First-principles data

Task: estimate the ωB97M-V//ωB97X-D3(BJ) result for cleavage of the NbCl5–C2H4 bond in gas-phase NbCl5(C2H4) (remark: not checked against measurements).
Answer: bond strength (BDE, 0 K) 0.26 eV

Q: What does r2SCAN-D4//ωB97X-D3(BJ) give for the gas-phase dissociation SbH2(OSiMe3) → SbH(OSiMe3) + H (remark: not checked against measurements)?
A: The bond strength (BDE, 0 K) is 2.63 eV.